Computed values

compound; symmetry; system; method; remark; formation energy [eV]
Sn3GeO8; Pmmm; neutral F interstitial, 24-atom cell, from the pure elements; PW91; doubtful: it includes the strain energy of another functional's geometry; 1.37
ordered CuIn0.5Ga0.5Te2; I-4; neutral copper on the tellurium site, 32-atom cell, chemical potentials of the pure elements; GGA-PBE; -; 2.44
Ti2CN; R-3m; neutral nitrogen vacancy, 28-atom cell, chemical potentials of the pure elements; DFT-LDA; doubtful: it includes the strain energy of another functional's geometry; 3.29
TlVC2; R3m; neutral Tl interstitial, 28-atom cell, from the pure elements; BLYP; doubtful: it includes the strain energy of another functional's geometry; 3.56
Mg2Sc; P63/mmc; neutral magnesium vacancy, supercell size: 24 atoms, chemical potential limit: Mg-rich; r2SCAN meta-GGA; -; 1.33
LaPdGa6; P4/mmm; neutral Pd-on-Ga antisite (next to 3 Ga and 2 Pd), 32-atom cell, from the pure elements; GGA-PBE; -; -0.36
rhombohedral Sb2Se3; R-3m; neutral Se vacancy (3-fold site), 35-atom cell, Se-rich; PBE+D3(BJ); -; 1.63
rhombohedral BTO; -; neutral titanium on the barium site, 35-atom cell, chemical potentials of the pure elements; GGA-PBEsol; -; 3.13
GeSi11; P3m1; neutral native germanium interstitial, supercell size: 36 atoms, chemical potential limit: Si-rich; rVV10; doubtful: it includes the strain energy of another functional's geometry; 3.25
ordered AgBr0.75Cl0.25; Pm-3m; neutral bromine vacancy, 32-atom cell, chemical potentials of the pure elements; r2SCAN meta-GGA; doubtful: it includes the strain energy of another functional's geometry; 2.34
CsSrGa4H4; P2/m; neutral hydrogen vacancy (site 2 of 2), 40-atom cell, chemical potentials of the pure elements; SevenNet-0 (machine-learned potential); -; 0.47
C15 ZrZn2; -; neutral zinc vacancy, supercell size: 24 atoms, chemical potential limit: Zn-rich; GGA-PBEsol; -; 1.89
ordered Hf0.5Zr0.5O2; P-4m2; neutral oxygen vacancy (site 2 of 2), referenced to the elemental phases, 24 atoms per supercell, biaxial ε_∥ = -0.75% in (001); SevenNet-0 (machine-learned potential); -; 6.23
ordered CdS0.5Se0.5; P-4m2; neutral selenium on the cadmium site, 32-atom cell, chemical potentials of the pure elements; PET-OMat-S+D3(BJ) (machine-learned potential); -; 2.66
RuIr2Si6; P-3m1; neutral silicon vacancy (next to 1 Ir, 3 Ru and 6 Si), 36-atom cell, chemical potentials of the pure elements; PET-MAD-S 1.6 (machine-learned potential); doubtful: it relaxed to a cell whose proportions differ from the given one's by over 8%; 1.23
monoclinic KO3Cl; P21/m; neutral O vacancy (2-fold site), 40-atom cell, from the pure elements; MACE-MPA-0 (machine-learned potential); -; 1.22
Cs2SiAs2; Ibam; neutral arsenic on the silicon site, 30-atom cell, chemical potentials of the pure elements; MACE-MPA-0+D3(BJ) (machine-learned potential); -; 1.22
TiSn3S8; R-3m; neutral sulfur vacancy (next to 3 Sn), 24-atom cell, chemical potentials of the pure elements; r2SCAN meta-GGA; -; 1.40
PbGeO4; Pmn21; neutral Pb vacancy, 24-atom cell, from the pure elements; DFT-LDA; -; 9.34
rutile-type silicon dioxide; -; neutral oxygen vacancy, biaxially strained by -3.6% in the (001) plane, supercell of 24 atoms, silicon-rich; WC; doubtful: it includes the strain energy of another functional's geometry; 2.38
ordered W0.5Mo0.5S1.5Se0.5; P3m1; neutral tungsten vacancy (site 1 of 2), 36-atom cell, chemical potentials of the pure elements; GGA-PBE; doubtful: it includes the strain energy of another functional's geometry; 6.15
ordered Zr0.5Ti0.5H; Pmmm; neutral native titanium interstitial, 32-atom cell, chemical potentials of the pure elements; GGA-PBE; -; 2.50
ordered In0.5Ga0.5Te; P2/m; neutral oxygen at an interstitial site, 24-atom cell, chemical potentials of the pure elements; r2SCAN meta-GGA; doubtful: it includes the strain energy of another functional's geometry; -1.20
TiMoN2; P3m1; neutral nitrogen vacancy (site 2 of 4), 32-atom cell, chemical potentials of the pure elements; r2SCAN meta-GGA; -; 2.04
ordered Sc0.5Ga0.25Al0.25N; R3m; neutral scandium on the gallium site, 32-atom cell, chemical potentials of the pure elements; PET-OMAD-S (machine-learned potential); -; -3.67
NiCuAl2; P4/mmm; neutral copper on the nickel site, 32-atom cell, chemical potentials of the pure elements; GGA-PBE; -; 1.08
Al6N5P; P3m1; neutral hydrogen at an interstitial site, 36-atom cell, chemical potentials of the pure elements; r2SCAN meta-GGA; doubtful: it includes the strain energy of another functional's geometry; 1.16
graphite (carbon); P63/mmc; neutral hydrogen at an interstitial site, 48-atom cell, chemical potentials of the pure elements; TPSS; doubtful: it includes the strain energy of another functional's geometry; 1.64
6H-SiC; P63mc; neutral C vacancy (site 2 of 3), 48-atom cell, C-rich; r2SCAN meta-GGA; doubtful: it includes the strain energy of another functional's geometry; 4.81
InGaSe2; P-6m2; neutral F interstitial, 32-atom cell, from the pure elements; SevenNet-l3i5+D3(BJ) (machine-learned potential); -; -2.68
CdHgZn2S4; P3m1; neutral S vacancy (next to 3 Hg and 1 Zn), under +2.4% of biaxial strain in the (0001) plane, 32-atom cell, from the pure elements; GGA-PBEsol; -; 1.73
ordered GaSe0.625S0.375; P3m1; neutral copper at an interstitial site, 48-atom cell, chemical potentials of the pure elements; MACE-MPA-0+D3(BJ) (machine-learned potential); -; 0.96